Calculated properties

| formula | space group | system | functional | remark | smallest-magnitude principal value of the ²⁹Si hyperfine tensor [MHz] | ²⁹Si hyperfine parameter A2 (principal values ordered by magnitude) [MHz] | largest-magnitude principal component of A(²⁹Si) [MHz] |
|---|---|---|---|---|---|---|---|
| 4H-SiC | P63mc | Ti on Si's site next to interstitial N, 4H polytype, charge +2, spin 1/2, on the quasi-cubic site of Si, about Cs symmetry, nucleus: Si with 4 C at 1.84 to 1.90 Å, 2.69 Å from the atom with the most spin, mean of 2 alike | HSE06 | the isotropic part lacks core polarization | -43.2 | -43.7 | -85.9 |